Within harmonic transition-state theory on r²SCAN+rVV10//rev-vdW-DF2, the dissociation of adsorbed (CH3)2NNH2 into adsorbed CH3N(CH2)NH2 and H on CH2CHCHCH2-precovered Ru(0001) (2.0 CH2CHCHCH2 per nm²) (lateral cell area: 1.02 nm²) (remark: the same calculation in rev-vdW-DF2 missed its lab check on clean surfaces' barriers; may be too fast, as any rise to the separated fragments isn't counted) is found to have a base-10 logarithm of the forward reaction rate constant in s⁻¹ at 200 °C of 8.3, a base-10 logarithm of the forward reaction rate constant in s⁻¹ at 300 °C of 9.0 and a base-10 logarithm of the forward reaction rate constant in s⁻¹ at 400 °C of 9.6.

the surface step Co(Me-amd)* + O* → Co* + CH$_{3}$NC(CH$_{3}$)(O)NCH$_{3}$* on the Co(0001) surface (Me-amd: N,N'-dimethylacetamidinate) was studied in harmonic transition-state theory on RPBE//rev-vdW-DF2, where its log10 of the forward rate constant in s⁻¹ at 200 °C, per site at unit coverages equals -8.4, its log10 of the forward rate constant in s⁻¹ at 300 °C, per site at unit coverages equals -4.8, its log10 of the forward rate constant in s⁻¹ at 400 °C, per site at unit coverages equals -2.2 and its log10 of the reverse rate constant in s⁻¹ at 300 °C, per site at unit coverages equals 8.9.

the reaction CoCl2* + H* → CoCl* + HCl* on Si-terminated CoSi2(111) precovered with 10.8 H per nm² (1.12 nm² cell) was studied in harmonic transition-state theory on optB88-vdW//rev-vdW-DF2 (remark: the same calculation in rev-vdW-DF2 missed its lab check on clean surfaces' barriers; the layer rearranges into a higher form than its reference, and a lower one may exist; the barrier may be too low, as DFT didn't follow the whole path), where its log10 of the forward rate constant in s⁻¹ at 200 °C, per site at unit coverages equals -1.5, its log10 of the forward rate constant in s⁻¹ at 300 °C, per site at unit coverages equals 1.1, its log10 of the forward rate constant in s⁻¹ at 400 °C, per site at unit coverages equals 3.0 and its log10 of the reverse rate constant in s⁻¹ at 300 °C, per site at unit coverages equals 8.2.

Within harmonic transition-state theory on rev-vdW-DF2, Mo(C$_{6}$H$_{6}$)$_{2}$* → Mo(C$_{6}$H$_{6}$)* + C$_{6}$H$_{6}$* on tetragonal MoSi$_{2}$(112) (Si-terminated) with 3.6 N(CH$_{3}$)$_{2}$/nm² preadsorbed (surface cell area 1.65 nm²) (remark: this method missed its lab check on clean surfaces' barriers; the barrier may be too high, as the path starts above the reactants' lowest state; only an estimate, as no saddle converged; may be too fast, as any rise to the separated fragments isn't counted) is found to have a base-10 logarithm of the forward reaction rate constant in s⁻¹ at 200 °C of -11.6, a base-10 logarithm of the forward reaction rate constant in s⁻¹ at 300 °C of -7.3, a base-10 logarithm of the forward reaction rate constant in s⁻¹ at 400 °C of -4.3 and a log10(s$_{r}$) at 300 °C, with s$_{r}$ the reactive sticking coefficient without blocking by the layer of -18.2.

Within harmonic transition-state theory on rev-vdW-DF2, the reaction Al(C2H5)* → Al* + C2H5* on Al-terminated Ni2Al3(10-11) (remark: this method missed its lab check on barriers; the barrier may be too low, as DFT didn't follow the whole path) is found to have a base-10 logarithm of the forward reaction rate constant in s⁻¹ at 200 °C of 5.5, a base-10 logarithm of the forward reaction rate constant in s⁻¹ at 300 °C of 6.7, a base-10 logarithm of the forward reaction rate constant in s⁻¹ at 400 °C of 7.6 and a log10 of the reverse rate constant in s⁻¹ at 300 °C, per site at unit coverages of 4.3.

Within harmonic transition-state theory on RPBE//rev-vdW-DF2, decomposition of SiI$_{2}$OC(CH$_{3}$)(CHC(CH$_{3}$)(O))* into SiIOC(CH$_{3}$)(CHC(CH$_{3}$)(O))* and I* on the Ni/Si termination of NiSi(010) (b < a < c axis convention) (remark: the barrier may be too low, as DFT didn't follow the whole path; may include a sideways shift of the top layer, which this method favours) is found to have a base-10 logarithm of the forward reaction rate constant in s⁻¹ at 200 °C of 5.8, a base-10 logarithm of the forward reaction rate constant in s⁻¹ at 300 °C of 7.0, a base-10 logarithm of the forward reaction rate constant in s⁻¹ at 400 °C of 7.8 and a log10 of the reverse rate constant in s⁻¹ at 300 °C, per site at unit coverages of 3.9.

the reaction Ti(N(CH3)2)3(Cp)* → Ti(N(CH3)2)3* + (Cp)* on Si/Ti-terminated C54-TiSi2(131) (axes a < b < c) was studied in harmonic transition-state theory on rev-vdW-DF2 (remark: this method missed its lab check on barriers; an adsorbate's ring lies on the surface, and has nearly left its metal), where its base-10 logarithm of the forward reaction rate constant in s⁻¹ at 200 °C equals 10.9, its base-10 logarithm of the forward reaction rate constant in s⁻¹ at 300 °C equals 11.1 and its base-10 logarithm of the forward reaction rate constant in s⁻¹ at 400 °C equals 11.3.

Within harmonic transition-state theory on RPBE//rev-vdW-DF2, the reaction RuF5* → RuF4* + F* on Al-terminated RuAl(100) precovered with 14.9 H per nm² (1.07 nm² cell) (remark: the layer rearranges into a higher form than its reference, and a lower one may exist; may be too fast, as any rise to the separated fragments isn't counted) is found to have a base-10 logarithm of the forward reaction rate constant in s⁻¹ at 200 °C of 8.5, a base-10 logarithm of the forward reaction rate constant in s⁻¹ at 300 °C of 9.4 and a base-10 logarithm of the forward reaction rate constant in s⁻¹ at 400 °C of 10.1.

Within harmonic transition-state theory on optB88-vdW//rev-vdW-DF2, the reaction Ni(dmap)2* → Ni(dmap)* + dmap* on Al/Ni-terminated NiAl(110) precovered with 1.8 CH3CH(CH2)CH3 per nm² (1.64 nm² cell, dmap: 1-dimethylamino-2-propoxide) (remark: the same calculation in rev-vdW-DF2 missed its lab check on clean surfaces' barriers; the path may rise further; only an estimate, as no saddle converged; may be too fast, as any rise to the separated fragments isn't counted; DFT didn't follow the whole path) is found to have a base-10 logarithm of the forward reaction rate constant in s⁻¹ at 200 °C of 10.2, a base-10 logarithm of the forward reaction rate constant in s⁻¹ at 300 °C of 10.7 and a base-10 logarithm of the forward reaction rate constant in s⁻¹ at 400 °C of 11.1.

the reaction Ti(CH3)* → Ti(CH2)* + H* on Si/Ti-terminated Ti5Si3(0001) was studied in harmonic transition-state theory on RPBE//rev-vdW-DF2 (remark: the program warned about an electronic state), where its base-10 logarithm of the forward reaction rate constant in s⁻¹ at 200 °C equals 3.2, its base-10 logarithm of the forward reaction rate constant in s⁻¹ at 300 °C equals 4.9, its base-10 logarithm of the forward reaction rate constant in s⁻¹ at 400 °C equals 6.0 and its log10 of the reverse rate constant in s⁻¹ at 300 °C, per site at unit coverages equals -0.8.

the reaction MoO2(acac)2* → MoO2(acac)* + acac* on Mo(110) precovered with 3.4 C2H5 per nm² (1.75 nm² cell, acac: acetylacetonate) was studied in harmonic transition-state theory on rev-vdW-DF2 (remark: this method missed its lab check on clean surfaces' barriers; the barrier may be far too high, as the path may not begin at the reactant's lowest pose; the barrier may be far too high, as the top wasn't joined to the reactant; no saddle, as the path falls straight to the products; may be too fast, as any rise to the separated fragments isn't counted), where its base-10 logarithm of the forward reaction rate constant in s⁻¹ at 200 °C equals 7.0, its base-10 logarithm of the forward reaction rate constant in s⁻¹ at 300 °C equals 8.0, its base-10 logarithm of the forward reaction rate constant in s⁻¹ at 400 °C equals 8.8 and its log10(s$_{r}$) at 300 °C, with s$_{r}$ the reactive sticking coefficient without blocking by the layer equals 0.0.

the reaction Al(Me-amd)* → Al* + Me-amd* on Al/Cu-terminated η2-CuAl(001) (axes b < c < a) (Me-amd: N,N'-dimethylacetamidinate) was studied in harmonic transition-state theory on rev-vdW-DF2 (remark: this method missed its lab check on barriers; the barrier may be far too high, as the path may not begin at the reactant's lowest pose; DFT didn't follow the whole path), where its base-10 logarithm of the forward reaction rate constant in s⁻¹ at 200 °C equals 8.3, its base-10 logarithm of the forward reaction rate constant in s⁻¹ at 300 °C equals 9.3, its base-10 logarithm of the forward reaction rate constant in s⁻¹ at 400 °C equals 10.0 and its log10 of the reverse rate constant in s⁻¹ at 300 °C, per site at unit coverages equals 5.1.

MeCp(ads) → cyclo[C(CH$_{2}$)CHCHCHCH](ads) + H(ads) on Ir(100) was studied in harmonic transition-state theory on optB88-vdW//rev-vdW-DF2 (remark: the same calculation in rev-vdW-DF2 missed its lab check on barriers), where its base-10 logarithm of the forward reaction rate constant in s⁻¹ at 200 °C equals 6.8, its base-10 logarithm of the forward reaction rate constant in s⁻¹ at 300 °C equals 7.8, its base-10 logarithm of the forward reaction rate constant in s⁻¹ at 400 °C equals 8.5 and its log10 of the reverse rate constant in s⁻¹ at 300 °C, per site at unit coverages equals 4.0.

Within harmonic transition-state theory on r²SCAN+rVV10//rev-vdW-DF2, CH$_{3}$CH(CH$_{3}$)NH* → CH$_{3}$CH(CH$_{3}$)N* + H* on θ-CuAl$_{2}$(101) (Al/Cu-terminated) (remark: the same calculation in rev-vdW-DF2 missed its lab check on barriers) is found to have a base-10 logarithm of the forward reaction rate constant in s⁻¹ at 200 °C of -1.8, a base-10 logarithm of the forward reaction rate constant in s⁻¹ at 300 °C of 0.8, a base-10 logarithm of the forward reaction rate constant in s⁻¹ at 400 °C of 2.7 and a log10 of the reverse rate constant in s⁻¹ at 300 °C, per site at unit coverages of 0.0.

Within harmonic transition-state theory on optB88-vdW//rev-vdW-DF2, the reaction Hf(NH3)Cp2Cl* → HfCp2Cl* + NH3* on Hf/N-terminated HfN(100) (remark: the same calculation in rev-vdW-DF2 missed its lab check on barriers) is found to have a base-10 logarithm of the forward reaction rate constant in s⁻¹ at 200 °C of 8.5, a base-10 logarithm of the forward reaction rate constant in s⁻¹ at 300 °C of 9.4, a base-10 logarithm of the forward reaction rate constant in s⁻¹ at 400 °C of 10.0 and a log10 of the reverse rate constant in s⁻¹ at 300 °C, per site at unit coverages of -5.0.

the reaction TiI4* + Al* → TiI3* + AlI* on Al-terminated γ-TiAl(110) precovered with 17.5 Al per nm² (1.37 nm² cell) was studied in harmonic transition-state theory on RPBE//rev-vdW-DF2 (remark: an adsorbed state may be short-lived; it may split as it lands; may be too fast, as any rise to the separated fragments isn't counted), where its log10 of the forward rate constant in s⁻¹ at 200 °C, per site at unit coverages equals 9.9, its log10 of the forward rate constant in s⁻¹ at 300 °C, per site at unit coverages equals 10.4 and its log10 of the forward rate constant in s⁻¹ at 400 °C, per site at unit coverages equals 10.7.

the reaction Rh(C2H4)2(acac)* → Rh(CH3C(O)CHC(CH2)O)(C2H4)2* + H* on Rh(111) precovered with 10.2 Si per nm² (1.57 nm² cell, acac: acetylacetonate) was studied in harmonic transition-state theory on r²SCAN+rVV10//rev-vdW-DF2 (remark: the same calculation in rev-vdW-DF2 missed its lab check on clean surfaces' barriers; the surface itself rearranges; a bond is so stretched that an adsorbate may be little more than its pieces; an adsorbed state may be short-lived; the slab's lower magnetic state isn't used; may be too fast, as any rise to the separated fragments isn't counted), where its base-10 logarithm of the forward reaction rate constant in s⁻¹ at 200 °C equals 2.6, its base-10 logarithm of the forward reaction rate constant in s⁻¹ at 300 °C equals 4.4 and its base-10 logarithm of the forward reaction rate constant in s⁻¹ at 400 °C equals 5.6.

the SiH$_{2}$Cl$_{2}$* → SiH$_{2}$Cl* + Cl* step on RhSi(011) with Si termination, MnP prototype, axes b < a < c, and 10.1 F per nm² preadsorbed (surface cell area 1.58 nm²) was studied in harmonic transition-state theory on RPBE//rev-vdW-DF2 (remark: the surface itself rearranges; the layer rearranges into a lower form than its reference; the layer has a lower arrangement that the search missed; counts from the reactant's rearranged layer; the top may be too high, as its layer is in a higher form than the reactant's; may include a further rebuilding of the surface; only an estimate, as no saddle converged; the reactant is unbound in this method, so this means little), where its base-10 logarithm of the forward reaction rate constant in s⁻¹ at 200 °C equals -0.1, its base-10 logarithm of the forward reaction rate constant in s⁻¹ at 300 °C equals 2.1 and its base-10 logarithm of the forward reaction rate constant in s⁻¹ at 400 °C equals 3.6.

the reaction AlCl* → Al* + Cl* on Al/Rh-terminated RhAl(110) precovered with 5.9 Cl per nm² (surface cell area 1.01 nm²) was studied in harmonic transition-state theory on RPBE//rev-vdW-DF2 (remark: an adsorbed state may be short-lived; only an estimate, as no saddle converged), where its base-10 logarithm of the forward reaction rate constant in s⁻¹ at 200 °C equals -6.4, its base-10 logarithm of the forward reaction rate constant in s⁻¹ at 300 °C equals -3.1, its base-10 logarithm of the forward reaction rate constant in s⁻¹ at 400 °C equals -0.8 and its log10 of the reverse rate constant in s⁻¹ at 300 °C, per site at unit coverages equals 13.0.

the dissociation of adsorbed CHCHCHCHCCH into adsorbed CHCCHCHCHC and H on Cu(111) was studied in harmonic transition-state theory on optB88-vdW//rev-vdW-DF2 (remark: the same calculation in rev-vdW-DF2 missed its lab check on barriers), where its base-10 logarithm of the forward reaction rate constant in s⁻¹ at 200 °C equals 8.0, its base-10 logarithm of the forward reaction rate constant in s⁻¹ at 300 °C equals 8.9, its base-10 logarithm of the forward reaction rate constant in s⁻¹ at 400 °C equals 9.6 and its log10 of the reverse rate constant in s⁻¹ at 300 °C, per site at unit coverages equals 8.0.

Within harmonic transition-state theory on RPBE//rev-vdW-DF2, RuF5* → RuF4* + F* on Ru/Si-terminated CsCl-type RuSi(110) with 6.2 Cl/nm² preadsorbed (lateral cell area: 0.97 nm²) (remark: the surface itself rearranges; an adsorbed state may be short-lived; the saddle has no imaginary mode on a rigid slab; the search may have missed a lower arrangement of the layer; may be too fast, as any rise to the separated fragments isn't counted) is found to have a base-10 logarithm of the forward reaction rate constant in s⁻¹ at 200 °C of 12.4, a base-10 logarithm of the forward reaction rate constant in s⁻¹ at 300 °C of 12.5 and a base-10 logarithm of the forward reaction rate constant in s⁻¹ at 400 °C of 12.5.

the reaction Zr(CH3)* + H* → Zr* + CH4* on Si-terminated ZrSi2(021) (axes c < a < b) was studied in harmonic transition-state theory on RPBE//rev-vdW-DF2 (remark: only an estimate, as no saddle converged), where its log10 of the forward rate constant in s⁻¹ at 200 °C, per site at unit coverages equals 1.7, its log10 of the forward rate constant in s⁻¹ at 300 °C, per site at unit coverages equals 3.5, its log10 of the forward rate constant in s⁻¹ at 400 °C, per site at unit coverages equals 4.8 and its log10 of the reverse rate constant in s⁻¹ at 300 °C, per site at unit coverages equals 4.7.

Within harmonic transition-state theory on optB88-vdW//rev-vdW-DF2, the reaction IrCl3* → IrCl2* + Cl* on Si-terminated IrSi(011) (axes b < a < c) precovered with 7.6 Si per nm² (1.57 nm² cell) (remark: the same calculation in rev-vdW-DF2 missed its lab check on clean surfaces' barriers; an adsorbed state may be short-lived; it may split as it lands; no saddle, as the path falls straight to the products; may be too fast, as any rise to the separated fragments isn't counted) is found to have a base-10 logarithm of the forward reaction rate constant in s⁻¹ at 200 °C of 12.6, a base-10 logarithm of the forward reaction rate constant in s⁻¹ at 300 °C of 12.7 and a base-10 logarithm of the forward reaction rate constant in s⁻¹ at 400 °C of 12.7.

Within harmonic transition-state theory on r²SCAN+rVV10//rev-vdW-DF2, the surface reaction CH$_{2}$CCC(ads) → CHCCC(ads) + H(ads) on ScSi(010) with mixed Sc/Si termination (c < a < b) (remark: the same calculation in rev-vdW-DF2 missed its lab check on barriers) is found to have a base-10 logarithm of the forward reaction rate constant in s⁻¹ at 200 °C of 2.3, a base-10 logarithm of the forward reaction rate constant in s⁻¹ at 300 °C of 4.2, a base-10 logarithm of the forward reaction rate constant in s⁻¹ at 400 °C of 5.5 and a log10 of the reverse rate constant in s⁻¹ at 300 °C, per site at unit coverages of 6.5.